DFT results

GdNiBi (F-43m), neutral O interstitial, 24-atom cell, from the pure elements by SOGGA (remark: doubtful: it includes the strain energy of another functional's geometry) => formation energy -1.71 eV
La₂Cu₃Ga₄Ge (P4̄m2), neutral Ge antisite on the Cu site (4-fold site), 40-atom cell, from the pure elements by HSE06 (remark: doubtful: it includes the strain energy of another functional's geometry) => formation energy -0.01 eV
Co2NiCuAl4 (Amm2), neutral Al vacancy (site 1 of 2), 32-atom cell, from the pure elements by SevenNet-l3i5 (machine-learned potential) => formation energy 1.02 eV
Ba₄Pd₃ (I4̄3d), neutral vacant Ba site, 28-atom cell, Ba-rich by PET-OMat-S (machine-learned potential) => formation energy 1.57 eV
ScGaAlN₃ (Cmc2₁), neutral vacant Sc site, 24-atom cell, from the pure elements by r²SCAN => formation energy 9.29 eV
Ge11Si (P-4m2), neutral Si vacancy, 48-atom cell, Ge-rich by LDA (remark: doubtful: it includes the strain energy of another functional's geometry) => formation energy 2.46 eV
PtV₂Te₆, neutral Pt antisite on the vanadium site in a sheet, 27-atom cell, from the pure elements by PET-OMat-S (machine-learned potential) => formation energy -0.13 eV
CaLaSe₂ (I4₁/amd), neutral La antisite on the Ca site, 32-atom cell, from the pure elements by SG4 (remark: doubtful: it includes the strain energy of another functional's geometry) => formation energy -0.28 eV